Calculated properties

- TiSiO4 (space group C2, No. 5): MACE-MPA-0+D3(BJ) (machine-learned potential) mean atomic volume 18.4 A^3/atom
- Co11TiHo (space group Imm2, No. 44): DFT (PBE) mean atomic volume 12.4 A^3/atom
- body-centered cubic Ta: DFT (PBE) electronic density of states near the Fermi level (within about 0.2 eV) 1.356 states/eV per atom, mean carrier speed at the Fermi energy 5.850 10⁵ m/s
- CdHg2Se3 (space group P3m1): SevenNet-0+D3(BJ) (machine-learned potential) mean atomic volume 29.3 A^3/atom